Computed values

formula  symmetry  case  theory  remark  result
H atom loss from gaseous YH2(OH) to form YH(OH)  -  -  CCSD(T)//ωB97X-D3(BJ)  not checked against measurements  bond dissociation energy at 0 K 3.03 eV
a-InGaO (In:Ga = 1:2)  -  Ga atom (bonded to 4 O; 3.30 Å from the defect) at an O vacancy holding one H (charge +1; as H on metal; the missing O was bonded to 4 Ga; nearest metals Ga at 1.8 Å, Ga at 2.0 Å, Ga at 2.2 Å, Ga at 2.2 Å and Ga at 3.3 Å)  DFT (r2SCAN)  such values missed their lab check; a learned potential made the glass  quadrupole coupling C_Q of ⁷¹Ga -20.1 MHz; field-gradient asymmetry η 0.51
an isolated pair of neutral Na and Sn atoms  -  lowest electronic state found, relative to the separate atoms  scalar-relativistic CCSD(T)  not checked against measurements  interaction energy (0.25 Å apart) 6110.9 eV; interaction energy (0.3 Å apart) 4037.1 eV; interaction energy (0.35 Å apart) 2818.1 eV; interaction energy (0.4 Å apart) 2015.1 eV; interaction energy (0.45 Å apart) 1453.7 eV; interaction energy (0.5 Å apart) 1066.4 eV
gaseous Ir(OH)  -  name: hydroxoiridium  B2GP-PLYP-D3(BJ)//ωB97X-D3(BJ)  the singlet is spin-contaminated, so the true gap is probably about twice this  electronic energy of the singlet relative to the triplet 0.33 eV
gas-phase reaction PMe2Br → PMe2 + Br  -  -  PBE0-D3(BJ)  -  bond dissociation enthalpy at 298 K 291.4 kJ/mol; reaction entropy at 298 K and 1 bar 133 J/(mol K)
cubic yttrium oxide  Ia-3  N interstitial defect, dopant-favourable growth limit, μ_N − μ_N(elemental) = -1.03 eV  r2SCAN with HSE06 band edges  a lower state may be missing; the guest may have taken a host atom's site; not checked against measurements  formation energy with Fermi level at valence band top (charge -3) 14.70 eV
freestanding (101)-oriented ZrO2 thin film 8 cation layers thick, cut from the ferroelectric orthorhombic Pca2_1 phase  -  polar direction c, strained +1.5% along both in-plane directions, compensating ions added per 38 Å² cell: 1 OH⁻ on the positive side, 1 H⁺ on the negative side  r2SCAN+rVV10  not checked against measurements; sensitive to the arrangement of H; the k-mesh can miss a band edge  electron affinity (from the bulk band edge, polarization's positive face) 3.09 eV; electron affinity (from the bulk band edge, polarization's negative face) 1.64 eV
ZnEt2 adsorbed on Ge(100)-(2×1), with one OH and one H on each dimer, and every OH on the same side of the row  -  associative (non-dissociative) adsorption at 0.78 nm⁻²  RPBE-D3//r2SCAN+rVV10  not checked against measurements; at best metastable, as a reacted form is lower in r2SCAN+rVV10  adsorption energy (negative if bound) -0.69 eV
wurtzite GaN with Ca on 33.3% of the cation sites and Ta on 16.7% of the cation sites  -  stress-free, one quasi-random Ga24Ca16Ta8N48 cell  DFT (r2SCAN)  not checked against measurements  longitudinal sound speed along c at open circuit 4.41 km/s
clean (110) surface of tungsten  -  Al atom (in C2H5Al; bonded to C, and to 4 W of the surface) of reacted AlEt3 (split into C2H5Al (on W) and 2 × C2H5 (on W)), at a coverage of 0.88/nm²  RPBE ΔSCF on r2SCAN+rVV10 geometries  its lab check passed, but had no case like this; its calibration, in a metal, may not carry over; other products may be lower  core-level Al 2p3/2 binding energy (from the Fermi level, calibrated to one measured line) 71.90 eV
gas-phase dissociation PbH3⁺ → PbH2⁺ (as loosely held pieces) + H  -  -  ωB97M-V//ωB97X-D3(BJ)  not checked against measurements  dissociation energy at 0 K 0.67 eV
gas-phase reaction SiMe3(NMe2) → SiHMe3 + MeN=CH2  -  -  ωB97M(2)//PBE0-D3(BJ)  not checked against measurements  activation enthalpy at 298 K (one step) 343.4 kJ/mol
gas-phase ion-pair formation e⁻ + PCl2(OtBu) → PCl(OtBu)⁺ + Cl⁻ + e⁻  -  -  ωB97M-V//ωB97X-D3(BJ)  not checked against measurements  thermochemical threshold energy at 0 K 6.92 eV
(110) face of bare molybdenum  -  ordered monolayer of the thiol C10H5F17S (R-SH → RS* + ½ H2, R = 1H,1H,2H,2H-perfluorodecyl), 2.86 molecules/nm², 1 per cell  r2SCAN+rVV10 on rev-vdW-DF2 geometries  this kind of calculation missed its lab check; such changes were mostly too negative  change in work function on coating -0.22 eV
adsorbed MoO2Cl2 on the clean p(2×2)-reconstructed Si0.5Ge0.5(100) surface with buckled dimers  -  associative (non-dissociative) adsorption at 0.82 nm⁻²  r2SCAN+rVV10  one random arrangement of the alloy; at best metastable, as a reacted form is lower in r2SCAN+rVV10  shortest bond from adsorbate Mo to surface Ge 2.73 Å; shortest bond from adsorbate Cl to surface Si 2.28 Å; shortest bond from adsorbate O to surface Si 1.73 Å; largest change in Mo-Cl bond length on adsorption 0.308 Å; largest change in Mo-O bond length on adsorption 0.162 Å
4H-silicon carbide  P63mc  B replacing C, most stable geometry for each charge state  hybrid DFT (HSE06)  not checked against measurements  change in formation energy at a hydrostatic volume change of -1.5% (charge -1, Fermi level at the valence band top) 114 meV; change in formation energy at a hydrostatic volume change of +1.5% (charge -1, Fermi level at the valence band top) -113 meV; change in formation energy at -2% biaxial strain in the (001) plane (charge -1, Fermi level at the valence band top) 195 meV; change in formation energy at +2% biaxial strain in the (001) plane (charge -1, Fermi level at the valence band top) -366 meV; change in formation energy at -1% strain under uniaxial stress along [100] in the most favourable orientation (charge -1, Fermi level at the valence band top) -14 meV; change in formation energy at +1% strain under uniaxial stress along [100] in the most favourable orientation (charge -1, Fermi level at the valence band top) -91 meV